First-principles data

We ran PBEsol on GeSi2 (C2/m) and found that its atomic volume is 21 Å3/atom.
We ran PBE on WNbTa₂C₄ (P6̄m2) (-3% biaxial strain in the (0001) plane) and found that its atomic volume is 11 Å3/atom.
We ran PET-OMat-S (machine-learned potential) on TaSTe (P6̄m2) (remark: doubtful: it includes the strain energy of another functional's geometry) and found that its ΔE_f is -0.6 eV atom⁻¹.
We ran GFN1-xTB (tight binding) on ordered Sn₀.₁₂₅Si₀.₈₇₅C (P3m1) (+0.8% biaxial strain in the (0001) plane) and found that its E_strain is 2.230 meV per atom and its avg. in-plane stress (+ = tension) is 3.830 GPa.